DFT results

crystal; symmetry; theory; G_H [GPa]; VRH Young's modulus [GPa]; polycrystalline Poisson's ratio ν (Hill average); isotropic aggregate V_P [km s⁻¹]; v_t (polycrystal) [km s⁻¹]; Debye temperature (elastic) [K]
orthorhombic Sr2Cu2SiGe5; Amm2, #38; MACE-MPA-0 (machine-learned potential); 19.97; 53.46; 0.339; 3.797; 1.876; 229.8